First-principles data

r2SCAN+rVV10, for the best-conducting or the mean polarisation gives Y4S5 (I4/m, tetragonal) an energy ħω_pl of the lowest plasma resonance (highest-conductivity or mean polarisation) of 2.02 eV.

isotropic Eliashberg theory in PBEsol predicts that Sc2ZrN3 (Immm, orthorhombic) has an isotropic Eliashberg Tc of 0.1 K.

DFT (PBEsol) gives wurtzite-derived ZnSiN2 (temperature: 300, grain: 20) a largest eigenvalue of the κl tensor at 300 K (Peierls–Boltzmann equation, DFT-PBEsol) of 60.03 W/m-K, an average κL at 300 K without isotope scattering (PBEsol, phonon BTE) of 54.66 W/m-K, a 4ph share of the total scattering rate of heat-carrying phonons in a PBEsol phonon BTE calculation at 300 K of 4.4 %, a mean free path at which the normalised cumulative κph reaches 0.5 at 300 K in PBEsol BTE calculations of 713.1 nm, a lattice thermal conductivity along the a axis at 300 K from the Boltzmann transport equation with the PBEsol functional of 47.55 W/m-K and a PBEsol phonon thermal conductivity in the b direction at 300 K from Boltzmann transport theory of 50.91 W/m-K.

r2SCAN+rVV10 gives RbLiZnS2(001) (I-4m2, tetragonal) (remark: may be polar) a surface energy per unit area of 1.24 J m⁻².

linear response in r2SCAN gives Tm3AsS2 (Immm, orthorhombic) a λep of 0.43.

phonons alone in r2SCAN, at 300 K gives Zr4C3N (R-3m) (spin-orbit: if heavy) a phonon-limited electrical resistivity at 300 K (r2SCAN, including any spin-orbit correction) of 13.71 μΩ·cm and an electron mean free path λ at 300 K (r2SCAN, with any SOC correction) of 16.9 nm.

AMSET without the carriers' screening of phonons (r2SCAN's bands fitted to HSE06's, with spin-orbit coupling) predicts that Sr2Sn (Pnma) has a fraction of electron scattering due to polar phonons in the pure crystal at 900 K of 95 %, a ratio of the maximum n-type power factor along the best axis to the worst-axis power factor at the same carrier concentration (AMSET, 900 K) of 1.7, an AMSET-calculated best-axis power factor (PF) at 900 K, maximized over electron concentration of 19.6 μW/(cm K²), an electrical conductivity at an electron concentration of 10¹⁹ cm⁻³ and 900 K (AMSET) of 45 S/cm and an AMSET-calculated mobility at 900 K for an electron concentration of 10¹⁹ cm⁻³ of 27 cm2/V·s.

HSE06, on the structure from r2SCAN, of the electrons alone, at long wavelengths gives CdSn3Nb2O9 (Cm, monoclinic) a HSE06 birefringence of 0.118 and a refractive index n (HSE06) of 2.217.

HSEsol predicts that CsErHgSe3 (Cmcm, orthorhombic) (remark: 4f moments left out) has a total magnetic moment per atom of 0.00 μ_B/atom.

r2SCAN meta-GGA gives Ca3MoO6 (Cmc2_1, orthorhombic) a calculated band gap of 1.84 eV.

Slack's formula on r2SCAN's elastic constants gives CdAl4As4S (R3m) a Slack-model lattice thermal conductivity κL at 300 K of 6.2 W/m-K.

r2SCAN's bands fitted to HSE06's (with spin-orbit coupling) predicts that BiInO3 (Pna21) has a bandgap of the input band structure (HSE06 with SOC) of 3.75 eV.